Task: estimate the r2SCAN+rVV10 result for B2CrO6Y (R-3) (remark: the magnetic order is undecided).
Answer: largest atomic moment 2.45 μB, magnetisation 0.00 T and lead of parallel spins over the best other order 0.0 meV per magnetic atom

Task: estimate the r2SCAN+rVV10 result for CrFeO6Te (P4_2nm).
Answer: largest atomic moment 3.90 μB, magnetisation 0.25 T and lead of parallel spins over the best other order -78 meV per magnetic atom

Q: What does r2SCAN give for La3Mg4Sn4 (Immm)?
A: The largest atomic moment is 0.09 μB, the magnetisation is 0.03 T and the size of the spin polarisation at Fermi level is 29 %.

Task: estimate the r2SCAN+rVV10 result for Co8Fe (I4/mmm).
Answer: largest atomic moment 2.96 μB, magnetisation 2.14 T, size of the spin polarisation at Fermi level 69 % and lead of parallel spins over the best other order 107 meV per magnetic atom

Task: estimate the r2SCAN result for B16Ca7MnO48Zr8 (R-3) (remark: the magnetic order is undecided).
Answer: largest atomic moment 4.37 μB, magnetisation 0.06 T and lead of parallel spins over the best other order 0.0 meV per magnetic atom

Q: What does r2SCAN give for Fe8TaZr3 (P3m1)?
A: The largest atomic moment is 2.63 μB, the magnetisation is 1.01 T, the size of the spin polarisation at Fermi level is 15 % and the lead of parallel spins over the best other order is 45 meV per magnetic atom.

Task: estimate the r2SCAN result for YNi3Si2 (C2/m) (remark: the magnetic order is undecided).
Answer: largest atomic moment 0.26 μB, magnetisation 0.04 T, size of the spin polarisation at Fermi level 0.00 % and lead of parallel spins over the best other order 2 meV per magnetic atom

Q: What does r2SCAN give for TeTi2Zr (I-4) (remark: the magnetic order is undecided)?
A: The largest atomic moment is 0.05 μB, the magnetisation is 0.02 T, the size of the spin polarisation at Fermi level is 3 % and the lead of parallel spins over the best other order is 0.0 meV per magnetic atom.

Task: estimate the r2SCAN result for Fe3TcZr2 (P6_3/mmc).
Answer: largest atomic moment 2.58 μB, magnetisation 0.00 T, size of the spin polarisation at Fermi level 0.00 % and lead of parallel spins over the best other order -19 meV per magnetic atom

Task: estimate the r2SCAN+rVV10 result for CLi2Ni2 (P4/mmm).
Answer: largest atomic moment 0.35 μB, magnetisation 0.17 T, size of the spin polarisation at Fermi level 8 % and lead of parallel spins over the best other order 9 meV per magnetic atom

Q: What does r2SCAN give for CoCu3Al4 (P4/mmm)?
A: The largest atomic moment is 0.88 μB, the magnetisation is 0.00 T, the size of the spin polarisation at Fermi level is 0.00 % and the lead of parallel spins over the best other order is -6 meV per magnetic atom.

Q: What does BEEF-vdW give for Gd2O7Si2 (P2_1/c) (remark: the magnetic order is undecided)?
A: The largest atomic moment is 6.84 μB, the magnetisation is 0.00 T and the lead of parallel spins over the best other order is -1 meV per magnetic atom.